We ran DFT-LDA on the (11-20) surface of MnFeNi (P3m1) (3.6 Å film) (remark: doubtful: it includes the strain energy of another functional's geometry) and found that its surface energy γ is 3.46 J/m2.
We ran PET-OMat-S (machine-learned potential) on NbTiN₂ (10-10) (P-3m1, trigonal) (10.1 Å film) and found that its surface energy γ is 1.50 J/m2.
We ran WC on the (110) surface of B2 AgSc (Pm-3m) (9.6 Å film) (remark: doubtful: it includes the strain energy of another functional's geometry) and found that its surface energy γ is 1.40 J/m2.
When titanium ditelluride (001) (Fd-3m, cubic) (10.8 Å film) is calculated with DFT (PBE) (remark: doubtful: it includes the strain energy of another functional's geometry), the surface energy γ is 0.33 J/m2.
We ran DFT (PBEsol) on Ba₂LaNbO₆ (010) (C2/m, monoclinic) (12.3 Å film) (remark: doubtful: it includes the strain energy of another functional's geometry) and found that its surface energy γ is 1.07 J/m2.
When epsilon-Ag₃Sn (100) (7.2 Å film) is calculated with PET-MAD-S 1.6 (machine-learned potential), the surface energy γ is 0.72 J/m2.
We ran PBE+rVV10L on the (010) surface of Ni2GeSi (P21/m) (6.9 Å film) (remark: doubtful: it includes the strain energy of another functional's geometry) and found that its surface energy γ is 1.87 J/m2.
We ran DFT (PBE) on rock-salt hafnium nitride (001) (11.4 Å film) and found that its surface energy γ is 1.44 J/m2.
We ran PET-MAD-S 1.6 (machine-learned potential) on Al₄PAs₂Sb (11-20) (P3m1, trigonal) (6.1 Å film) and found that its surface energy γ is 0.71 J/m2.
When the (100) surface of RhCo (Pmmn) (7.8 Å film) is calculated with DFT-LDA, the surface energy γ is 3.07 J/m2.
When the (010) surface of MnFe3 (C2/m) (3.6 Å film) is calculated with MEAM (force field), the surface energy γ is 2.16 J/m2.
We ran PET-OMAD-S (machine-learned potential) on BiSbTe₄ (010) (C2/m, monoclinic) (6.9 Å film) and found that its surface energy γ is 0.35 J/m2.
We ran DFT-LDA on dizirconium silicide (101) (I4/mcm, tetragonal) (4.1 Å film) (remark: doubtful: it includes the strain energy of another functional's geometry) and found that its surface energy γ is 2.22 J/m2.
When the (11-20) surface of Zn2SSe (P3m1) (5.9 Å film) is calculated with PET-OMAD-S (machine-learned potential), the surface energy γ is 0.41 J/m2.
We ran PET-OMat-S (machine-learned potential) on the (11-20) surface of In3TeSeS (P3m1) (4.1 Å film) and found that its surface energy γ is 0.12 J/m2.
We ran DFT (PBEsol) on YGe₃ (001) (Cmcm, orthorhombic) (5.8 Å film) and found that its surface energy γ is 1.17 J/m2.